DFT results

PBEsol+DMFT predicts that PtCo3Si4 [R3, no. 146] has a largest lasting moment of a d shell in the paramagnet of 0.101 μB, a largest instantaneous moment of a d shell of 1.320 μB and a mass enhancement of the quasiparticles of 1.224.

LDA gives HfCo2Au [P4/mmm] a net magnetic moment of 0.20 μB/atom.